3C-carborundum, substitutional chlorine on the carbon site, net charge +1 e by HSE (remark: from a small supercell, whose images affect the defect strongly) => Cl–Si interatomic distance (4 closest Si neighbours) 2.32 Å, Cl–Si stretching force constant for the 4 nearest Si neighbors 1.3 eV/Å²